Computed values

crystal; system; functional; spontaneous polarization (half the charge switched along c) [μC/cm²]; mean travel of the anions relative to the cations [Å]; effective charge of an anion over its travel [e]
wurtzite Al0.75Sc0.25N with O on 6.25% of the anion sites and compensating vacancies on 2.08% of the cation sites; (0001) film at 0% biaxial strain, one quasi-random Al35Sc12N45O3 cell, uniform polarization reversal through the layered hexagonal structure; r2SCAN+rVV10; 112.7; 1.079; -2.93